Calculated properties

CH2CH(CH)O adsorbed on the Ir(211) surface by rev-vdW-DF2 → minimum bond length from adsorbed-species carbon to surface iridium 2.05 Å, minimum bond length from adsorbed-species oxygen to surface iridium 2.08 Å, longest C–H bond in the adsorbed species 1.11 Å, maximum C-C bond length within the adsorbate 1.52 Å, intramolecular C–O bond length of the adsorbed species 1.45 Å
beryllium in P6_3/mmc, No. 194, extrinsic stacking fault (ESF) on (0001) by PBEsol on r2SCAN geometries (remark: not checked against measurements) → fault energy per unit area 785 mJ/m²
the gas-phase silylation Nb(CH3)3Cl2 + SiH4 → Nb(SiH3)(CH3)2Cl2 + CH4 by transition-state theory with Eckart tunneling on CCSD(T)//ωB97X-D3(BJ) (remark: not checked against measurements; its basis overbinds saddles with such heavy atoms, so the barrier is probably too low) → log10 rate constant (cm3 molecule-1 s-1, 100 °C, high-P limit) -28.3, log10 rate constant (cm3 molecule-1 s-1, 200 °C, high-P limit) -25.2, log10 rate constant (cm3 molecule-1 s-1, 300 °C, high-P limit) -23.2, log10 rate constant (cm3 molecule-1 s-1, 400 °C, high-P limit) -21.6
silanol-terminated (101) alpha-cristobalite SiO2 with 4.9 Q³ Si-OH sites per nm², ordered monolayer of the silanetriol C11H26O4Si (O-H* + R-Si(OH)3 → O-Si(OH)2R* + H2O, R = 11-hydroxyundecyl), 2.45 molecules per square nanometre, with 1 in the computational cell by rev-vdW-DF2 (remark: this kind of calculation missed its lab check; the silanes aren't cross-linked) → coating thickness t (highest atom of the surface before coating to highest atom of the monolayer, H ignored) 8.3 Å
conversion of RuCl2(CO)3* + SiH3* to RuCl(CO)3* + SiH3Cl* on the Ru/Si-terminated (110) slab of RuSi in its CsCl-type phase by r2SCAN+rVV10//rev-vdW-DF2 (remark: the same calculation in rev-vdW-DF2 missed its lab check; a lower path, on which other bonds change too, may exist; a much lower path may exist) → activation energy relative to the separately adsorbed reactants 1.57 eV
clean CoSi2(111) surface with Si–Co–Si trilayer termination, Cl atom (in Cl3Ge; bonded to Ge, and to Si of the surface) of reacted GeCl4 (split into Cl3Ge (on Co and Si) and Cl (on Co and Si)), surface concentration Γ = 0.91 nm⁻² by RPBE ΔSCF on r2SCAN+rVV10 geometries (remark: not checked against measurements; other products may be lower) → Cl 2p3/2 XPS chemical shift referenced to Cl bonded to Ge in the free GeCl4 molecule after addition of the adsorbate-free surface's work function -2.82 eV
wurtzite ZnO in P63mc, C on O's site, charge -1, spin 1/2, about C1 symmetry, nucleus: Zn with 1 C at 1.97 Å and 3 O at 2.00 to 2.04 Å, 1.97 Å from the atom with the most spin by PBEsol on HSE06 geometries → eQV_zz/h (⁶⁷Zn) -13.2 MHz, N↑ − N↓ in the atom's Voronoi cell 0.057 electrons
pristine Rh(111), N atom (bonded to 3 Rh of the surface) of adsorbed atomic N, surface concentration Γ = 1.01 nm⁻² by PBEsol ΔSCF on r2SCAN+rVV10 geometries (remark: not checked against measurements) → N 1s binding energy shift relative to N bonded to 3 H in gas-phase NH3, with the work function of the adsorbate-free surface added -2.56 eV
InGaZnO4 (amorphous), Ga atom (bonded to 4 O; 2.59 Å from the defect) at an O vacancy (charge +2; the missing O was bonded to 1 Ga and 2 Zn; nearest metals Zn at 2.0 Å, Zn at 2.0 Å, Ga at 2.6 Å, Ga at 2.9 Å and In at 3.7 Å) by r2SCAN (remark: not checked against measurements; a learned potential made the glass; includes a lasting rearrangement of the glass; without the cell's charged background, about 0.2 eV higher per unit of positive charge; with the core hole its sign may differ) → initial-state gallium 1s core-electron binding energy minus its mean value in the film without defects -0.06 eV, initial-state Ga 1s core-level shift (CLS) from the same atom's binding energy in the pristine structure 0.30 eV
a-HfO2 (6.7 OH/nm²), reaction [C4H10N]* + Hf(NMe2)4 → NMe2* + [C4H10N]Hf(NMe2)3 (Hf(NMe2)4 = tetrakis(dimethylamido)hafnium) at a full inhibitor layer of butylamine (bound by BuNH2 + OH* → C4H10N* + H2O; 4.2 per nm²), less one molecule per cell,, surface cell area 1.19 nm², p = 10 Pa by transition-state theory on rev-vdW-DF2//r2SCAN+rVV10 (remark: not checked against measurements; from a constrained structure, not a true saddle; in the adsorbed product the ligand only bridges to the surface; one patch of a glass that a learned potential made; the constraint may raise the top; the products lie above the transition state; with estimated vibrations) → log10 of the site-normalized net reaction rate in s⁻¹ at 150 °C, with competing channels neglected -12.8, log10 of the site-normalized net reaction rate in s⁻¹ at 250 °C, with competing channels neglected -11.8, log10 of the site-normalized net reaction rate in s⁻¹ at 350 °C, with competing channels neglected -11.2
gaseous ZrOI2, name: diiodooxozirconium by ωB97M-V//ωB97X-D3(BJ) → Zr 4d AO contribution to the excess-electron MO (optimized anion) 69 %, Zr 5s AO contribution to the excess-electron MO (optimized anion) 26 %, r_rms of the extra electron's orbital in the relaxed anion 1.7 Å
nitrogen incorporated in place of oxygen in an amorphous In-Zn-O network (In-to-Zn ratio of 1 to 3), site: O, original neighbors: Zn 1.93 Å, Zn 1.96 Å, In 2.17 Å, Zn 2.19 Å by HSE06 (relaxed in HSE06) (remark: a learned potential made the glass; not checked against measurements, and a related check on crystals missed; the RPA puts such levels lower in energy; one site in one model) → (+/-) defect level below the bottom of the conduction band 0.45 eV
aluminum antimonide in F-43m, No. 216, H_{i} center, N_defect = 1e20 cm^-3, charge state -1, free-carrier scattering omitted by HSE06 (partly with r2SCAN force constants) + T-matrix and Boltzmann transport (remark: the same calculation in r2SCAN missed its lab check on dopants that give free carriers; the defect's scattering is probably a little low; rough, as an atom is too loosely held to be harmonic) → LTC at room temperature with the defect modelled as massless and altering only the interatomic force constants 27.7 W/m·K
RuO4 adsorbed on bare rutile TiO2(110), coverage 0.87 per nm², intact by ωB97M-V//r2SCAN+rVV10 (remark: not checked against measurements; depends on the slab's thickness) → electronic adsorption energy ΔE_ads, exothermic negative -0.95 eV
dissociative electron capture by gaseous RuOBr to give RuO⁻ and atomic bromine by PBE0-D3(BJ)//ωB97X-D3(BJ) (remark: not checked against measurements; a ground state's spin is unsure) → 0 K thermochemical limit for the reaction 1.92 eV
rocksalt SrO/BaO (110) superlattice, 3 and 1 cation planes in turn, stress-free, space group Pmmm, pseudocubic axes a ≤ b by PBEsol (remark: not checked against measurements) → unit-cell dimension a 5.223 Å, lattice constant b 5.223 Å, cell parameter along the c axis 5.229 Å, Vf.u. 35.65 Å^3, maximum deviation of the cell angles from 90° 0.3 °